amorphous In-Ga-Zn-O (In:Ga:Zn = 10:1:1), defect-free by LAK ΔSCF on r2SCAN geometries (remark: such values missed their lab check; a learned potential made the glass) -> change in the mean binding-energy difference O 1s less Ga 2p (relative to crystalline β-Ga2O3, mean over 7 quenched samples) -0.45 eV, change in the mean binding-energy difference O 1s less Ga 2p (relative to crystalline β-Ga2O3, lowest of 7 quenched samples) -0.56 eV, change in the mean binding-energy difference O 1s less Ga 2p (relative to crystalline β-Ga2O3, highest of 7 quenched samples) -0.33 eV, scatter (1σ) of the change in the mean binding-energy difference O 1s less Ga 2p (over 7 quenched samples) 0.09 eV, change in the mean binding-energy difference O 1s less In 3d (relative to crystalline In2O3, mean over 7 quenched samples) -0.09 eV, change in the mean binding-energy difference O 1s less In 3d (relative to crystalline In2O3, lowest of 7 quenched samples) -0.15 eV